First-principles data

At the RPBE on r2SCAN+rVV10 geometries level, one vanadium atom on free-standing monolayer 1H-MoSe2 with a vacancy of one molybdenum and three of its selenium neighbours (cut from the upper face) (remark: not checked against measurements; leaving the opening costs more) shows a permeation barrier through the sheet from the upper side, relative to the adsorption site where the atom lands of 0.80 eV and a ΔE‡ for upward passage through the sheet, relative to the landing site on the lower face of 0.80 eV.
According to r2SCAN+rVV10, isolated Sc atom on free-standing monolayer h-BN with a 55-77 Stone-Wales defect (remark: not checked against measurements; a trap on the path costs more to leave; from below, a trap on the path costs more to leave; the highest hop lies on one face, not in the crossing) has a permeation barrier through the sheet from the upper side, relative to the adsorption site where the atom lands of 3.60 eV and a ΔE‡ for upward passage through the sheet, relative to the landing site on the lower face of 0.39 eV.
At the rev-vdW-DF2 on r2SCAN+rVV10 geometries level, Sc/1T-TiS2 monolayer with one upper-face S monovacancy (one Sc atom, no substrate) (remark: not checked against measurements; a trap on the path costs more to leave) shows a permeation barrier through the sheet from the upper side, relative to the adsorption site where the atom lands of 1.41 eV and a ΔE‡ for upward passage through the sheet, relative to the landing site on the lower face of 1.74 eV.
According to HSE06+rVV10 on r2SCAN+rVV10 geometries, lone tantalum atom on a free-standing one-layer 1T-SnS2 membrane with two S vacancies, one in each face and as near each other as possible (remark: not checked against measurements; a trap on the path costs more to leave) has a barrier to cross the sheet from its landing position of 0.92 eV.
According to rev-vdW-DF2 on r2SCAN+rVV10 geometries, Cs/1T-ZrS2 monolayer with one upper-face S monovacancy (one Cs atom, no substrate) (remark: not checked against measurements) has a permeation barrier through the sheet from the upper side, relative to the adsorption site where the atom lands of 4.97 eV and a ΔE‡ for upward passage through the sheet, relative to the landing site on the lower face of 5.03 eV.
At the RPBE on r2SCAN+rVV10 geometries level, one Cs atom on free-standing graphene with a divacancy rebuilt as three pentagons and three heptagons (remark: not checked against measurements) shows a barrier to cross the sheet from its landing position of 14.11 eV.
At the HSE06+rVV10 on r2SCAN+rVV10 geometries level, lone niobium atom on a free-standing one-layer 1T-SnS2 membrane with two S vacancies, one in each face and as near each other as possible (remark: not checked against measurements; a trap on the path costs more to leave) shows a barrier to cross the sheet from its landing position of 1.90 eV.
At the rev-vdW-DF2 on r2SCAN+rVV10 geometries level, one Ta atom on free-standing pristine monolayer 1H-WSe2, at 6% biaxial tension (remark: not checked against measurements; a trap on the path costs more to leave; this method shows no barrier at that structure) shows a barrier to cross the sheet from its landing position of -0.09 eV.
At the rev-vdW-DF2 on r2SCAN+rVV10 geometries level, one Pb atom on free-standing monolayer 1H-MoSe2 with one Mo vacancy (remark: not checked against measurements; a trap on the path costs more to leave; leaving the opening costs more) shows a barrier to cross the sheet from its landing position of 0.92 eV.
According to rev-vdW-DF2 on r2SCAN+rVV10 geometries, an individual S atom on a suspended single-layer h-BN membrane with an isolated boron monovacancy (remark: r2SCAN+rVV10 missed the one such barrier measured; only between two bound sites, not for getting free; leaving the opening costs more; partly strain, at r2SCAN+rVV10's lattice constant) has an E_a for sheet penetration from the landing site of 2.62 eV.
At the r2SCAN+rVV10 level, Pb adatom on porous free-standing graphene lacking one six-atom ring, the 6 dangling-bond edge atoms each capped by one F (remark: not checked against measurements; a trap on the path costs more to leave) shows a barrier to cross the sheet from its landing position of 0.76 eV.
According to rev-vdW-DF2 on r2SCAN+rVV10 geometries, one Br atom on free-standing graphene with a single C vacancy whose 3 rim atoms are replaced by N (remark: r2SCAN+rVV10 missed the one such barrier measured; bonds of the sheet break open; the atom probably desorbs more easily than it passes; partly strain, at r2SCAN+rVV10's lattice constant) has an E_a for sheet penetration from the landing site of 6.06 eV and a crossing barrier through the membrane from the deepest minimum of 6.06 eV.